Simulation summary

At the PBEsol level, the (001) surface of MoIr2 (space group Cmcm) (10.9 Å film) shows a γ_surf of 3.02 J/m².
According to HSE12s, the (100) surface plane of MnNiCu2 (space group I4/mmm, no. 139) (5.3 Å thick film) has an electron work function of 4.04 eV.
At the rev-vdW-DF2 level, Hf4ZrTiS2Se10 (space group P1, no. 1) shows a ΔE_mix vs. Cm Hf2TiSSe5 and Cm Hf2ZrSSe5 of 1.761 meV per atom.
At the r2SCAN+rVV10 level, a neutral silver-on-strontium antisite defect in SrYAgSe3 (space group P21/m, no. 11) (24-site supercell, all Δμ = 0 relative to the elemental phases) shows a defect formation energy of 5.44 eV.
At the r2SCAN+SOC level, NbMoNi2Al4 (space group P-4m2, no. 115) shows a density of electronic states g(E) within roughly 0.4 eV on either side of the Fermi level of 0.818 states/eV per atom.
According to r2SCAN+D3(BJ)-ATM, a neutral F vacancy (next to 1 Ge) in Ge2VF8 (space group C2/m) (33-atom cell) has a total spin moment per cell of 4 μB and a largest single-site spin moment (m_max) of 1.240 μB.
According to PBEsol, Mo substituting for W in WAlO4 (space group Cmmm) (1 in 4) (remark: doubtful: the cell's symmetry or starting geometry may have kept it from a lower structure) has an energy of substitution of 0.41 eV.
According to SevenNet-l3i5 (machine-learned potential), In2CrAlO6 (space group R3, no. 146) has an elastic tensor component C44 of 82.28 GPa, a ν (Hill average) of 0.291, an aggregate compressional wave velocity V_P of 6.799 km s⁻¹, a polycrystalline transverse sound velocity of 3.693 km s⁻¹ and a θ_D from the mean sound velocity of 550.8 K.